Simulation summary

Compound; System; Method; Remark; Result
conversion of [HfF(OH)3(H2O)2] to [HfF2(OH)2(H2O)2] in water with uptake of HF and release of H2O; -; ωB97M-V/SMD//B3LYP-D4 with no outer waters; not checked against measurements, and ωB97M-V/SMD's mean absolute error on binding constants is 8.1 log units; "decadic logarithm of K_eq at 25 °C 11.2; standard reaction free energy ΔG° at 25 °C -64.0 kJ/mol"
conversion of [Ge(OH)4] to [Ge(C2H2O3)(OH)2(H2O)] in water with uptake of C2H4O3 and release of H2O; ligand, in any protonation state: glycolate; ωB97M-V/SMD//B3LYP-D4 with no outer waters; not checked against measurements, and ωB97M-V/SMD's mean absolute error on binding constants is 8.1 log units; "decadic logarithm of K_eq at 25 °C -0.7; standard reaction free energy ΔG° at 25 °C 4.1 kJ/mol"
reaction of [WO2F2(OH)2]²⁻ with HF in water to give [WO2F3(OH)]²⁻ and H2O; -; ωB97M-V/SMD//B3LYP-D4 with 12 explicit outer waters plus a DLPNO-CCSD(T) correction found without them; "not checked against measurements, and ωB97M-V/SMD's mean absolute error on binding constants is 1.8 log units; a structure keeps a stray imaginary mode"; decadic logarithm of K_eq at 25 °C 1.8
the aqueous equilibrium [VF5(OH)]⁻ + HF ⇌ [VF6]⁻ + H2O; -; ωB97M-V/SMD//B3LYP-D4 with no outer waters; not checked against measurements, and ωB97M-V/SMD's mean absolute error on binding constants is 8.1 log units; "decadic logarithm of K_eq at 25 °C 3.9; standard reaction free energy ΔG° at 25 °C -22.3 kJ/mol"
formation of [Si(C2O4)2(H2O)2] from [Si(C2HO4)(OH)3(H2O)] and C2H2O4 in aqueous solution with release of 2 H2O; ligand, in any protonation state: oxalate; PBE0-D3(BJ)/SMD//B3LYP-D4 with no outer waters; not checked against measurements, and ωB97M-V/SMD's mean absolute error on binding constants is 8.1 log units; decadic logarithm of K_eq at 25 °C 0.5
the aqueous equilibrium [TiO(H2O)5]²⁺ + NH3 ⇌ [TiO(NH3)(H2O)4]²⁺ + H2O; -; ωB97M-V/SMD//B3LYP-D4 with 12 explicit outer waters plus a DLPNO-CCSD(T) correction found without them; not checked against measurements, and ωB97M-V/SMD's mean absolute error on binding constants is 1.8 log units; decadic logarithm of K_eq at 25 °C 6.8
aqueous ligand substitution [HfCl3(OH)(H2O)2] + H⁺ + Cl⁻ → [HfCl4(H2O)2] + H2O; -; PBE0-D3(BJ)/SMD//B3LYP-D4 with 12 explicit outer waters; not checked against measurements, and ωB97M-V/SMD's mean absolute error on binding constants is 1.8 log units; decadic logarithm of K_eq at 25 °C -2.4
solution-phase exchange [AsO2(OH)2]⁻ + C4H6O6 ⇄ [As(C4H3O6)(OH)3]⁻ + H2O (solvent: water); ligand, in any protonation state: L-tartrate; DLPNO-CCSD(T)/CBS//B3LYP-D4 plus ωB97M-V/SMD solvation with no outer waters; not checked against measurements, and ωB97M-V/SMD's mean absolute error on binding constants is 8.1 log units; decadic logarithm of K_eq at 25 °C -0.1
the aqueous equilibrium [TaO(OH)4(H2O)]⁻ + C2H2O4 ⇌ [Ta(C2O4)(OH)4]⁻ + 2 H2O; ligand, in any protonation state: oxalate; DLPNO-CCSD(T)/CBS//B3LYP-D4 plus ωB97M-V/SMD solvation with no outer waters; not checked against measurements, and ωB97M-V/SMD's mean absolute error on binding constants is 8.1 log units; decadic logarithm of K_eq at 25 °C 15.4
reaction of [SnF5(OH)]²⁻ with HF in water to give [SnF6]²⁻ and H2O; -; r2SCAN-D4/SMD//B3LYP-D4 with 12 explicit outer waters; not checked against measurements, and ωB97M-V/SMD's mean absolute error on binding constants is 1.8 log units; decadic logarithm of K_eq at 25 °C 1.4
aqueous equilibrium [WO3(OH)]⁻ + HF + H2O ⇌ [WO2F(OH)2(H2O)]⁻; -; ωB97M-V/SMD//B3LYP-D4 with 12 explicit outer waters plus a DLPNO-CCSD(T) correction found without them; not checked against measurements, and ωB97M-V/SMD's mean absolute error on binding constants is 1.8 log units; decadic logarithm of K_eq at 25 °C 4.1
the aqueous equilibrium [AsO2(OH)2]⁻ + H3PO4 ⇌ [As(HPO4)(OH)4]⁻; ligand, in any protonation state: phosphate; ωB97M-V/SMD//B3LYP-D4 with 12 explicit outer waters; not checked against measurements, and ωB97M-V/SMD's mean absolute error on binding constants is 1.8 log units; "decadic logarithm of K_eq at 25 °C -4.9; standard reaction free energy ΔG° at 25 °C 28.1 kJ/mol"